Computed values

Compound & Symmetry & System & lab value & Functional & Remark & Result \\
\hline
wurtzite cadmium sulfide & P6$_{3}$mc, hexagonal & Mg at the Cd position, 1/18 substitution & - & r2SCAN meta-GGA & - & lattice constant a 4.156 Å; lattice constant c 6.751 Å; mean distance from the doped site to its 4 nearest neighbours 2.461 Å; change in volume per atom -0.611 % \\
hexagonal AgAl$_{4}$ & P$\bar{6}$m2, hexagonal & - & - & GGA-PBE & - & density of states within about 0.4 eV of the Fermi level 0.357 states/eV per atom \\
ReWS2Se2 & P-6m2 & - & - & PBE+D3(BJ) & - & lattice constant a 3.153 Å; lattice constant c 12.66 Å; density 9.018 g/cm³; mean distance to the nearest neighbour 2.473 Å; mean distance from W to its 6 nearest neighbours 2.410 Å; mean distance from Re to its 6 nearest neighbours 2.537 Å \\
orthorhombic Mg$_{3}$RuC$_{4}$(100) surface & Immm, orthorhombic & 3.4 Å thick & - & r2SCAN+D3(BJ) & - & work function 2.83 eV \\
cubic indium & Fm$\bar{3}$m, cubic & neutral vacancy, simulation box of 27 atoms & - & GGA-PBEsol & - & density of states within about 0.4 eV of the Fermi level 0.511 states/eV per atom \\
Pt$_2$TiTeSSe$_4$ & - & ultrathin sheet & - & r2SCAN meta-GGA & - & mean distance to the nearest neighbour 2.489 Å; height between the outermost atoms 3.458 Å; lattice constant a 3.677 Å; lattice constant b 18.48 Å; mean distance from S to its 3 nearest neighbours 2.401 Å; mean distance from Te to its 3 nearest neighbours 2.748 Å \\
rhombohedral ordered Sc$_{0.5}$In$_{0.5}$N & R$\bar{3}$m, rhombohedral & - & - & GGA-PBEsol & - & computed widest gap near the Fermi level 1.813 eV; computed gap between filled and empty levels 1.813 eV \\
trigonal tellurium(0001) surface & - & 14.0 Å thick & Te (hexagonal, P3121): work function = 4.95 eV & BLYP & - & work function 4.38 eV \\
monoclinic ordered In$_{0.4}$Al$_{0.6}$Sb & Cm, monoclinic & neutral Al antisite on the Sb site (site 5 of 5), pure-element reservoirs, 30-atom supercell & - & GGA-PBEsol & doubtful: it includes the strain energy of another functional's geometry & defect formation energy 2.22 eV \\
tetragonal ordered GaP$_{0.25}$As$_{0.75}$ & I$\bar{4}$2m, tetragonal & neutral P vacancy, simulation box of 32 atoms & - & r2SCAN meta-GGA & doubtful: the moment doesn't fit the electron count, so bands are partly filled on this k-mesh & net spin moment of the cell 0.852 μB; largest spin moment on one atom 0.074 μB \\
monoclinic WReS$_{2}$Te$_{2}$ & Pm, monoclinic & - & - & PBE+D3(BJ) & - & density of states within about 0.2 eV of the Fermi level 0.437 states/eV per atom \\
cubic boron antimonide & F$\bar{4}$3m, cubic & - & - & r2SCAN meta-GGA & - & lattice constant a 5.257 Å; density 6.062 g/cm³; mean distance to the nearest neighbour 2.276 Å; shortest distance between two atoms 2.276 Å \\